Computed values

At the hybrid DFT (HSE06) level, an O vacancy with added H near the interface of amorphous ZrO2 on amorphous SiO2 (0.3 Å into the amorphous ZrO2 from interface 1) (remark: one site in one model; a lower structure may be missing; the passivant doesn't stay bonded at the defect; includes a wider rearrangement of the stack; not checked against measurements) shows a binding energy (positive if bound) relative to interstitial H 4.0 Å into the amorphous SiO2 (Fermi level at the VBM of amorphous ZrO2) of 0.84 eV.